Simulation summary

| Formula | Space group | Case | Theory | Remark | Result |
|---|---|---|---|---|---|
| GeO₂ | Pnma | Ge-site In, 1 in every 8 substituted | DFT-PBEsol | - | substitution energy E_sub 3.0 eV |
| Ni₂PdCo | R3m | (112̄0) surface, 5.1 Å thin film | DFT-r2SCAN | - | magnetic moment per atom 1.0 μB per atom |
| CrV₃ | P4/mmm | - | HISS | - | average DOS within approximately ±0.4 eV of the Fermi level 0.849 states/eV per atom |
| Zn₅Ir₂La₅ | C2/m | - | HSE12s | - | calculated Eg 0.0 eV |
| AlLaGe₂ | Cmcm | - | DFT-HSE06 | - | average DOS within approximately ±0.2 eV of the Fermi level 0.307 states/eV per atom |
| Cu₄Pt | - | slab model of the (001) surface, approx. thickness 7 Å, Fe instead of the outermost Cu | DFT-PBEsol | - | average nearest-neighbor distance ⟨dNN⟩ 2.530 Å; thickness excluding van der Waals radii 5.548 Å; substituent–host NN distance in the slab 2.549 Å |
| TiZr₂GeO₈ | Imm2 | - | DFT (LDA) | doubtful: it includes the strain energy of another functional's geometry | E_form -3.2 eV atom⁻¹ |
| ZnMn₂O₆ | P3̄1m | (101̄0) surface, 12.4 Å thin film | DFT-HSE06 | - | work function Φ 8.1 eV |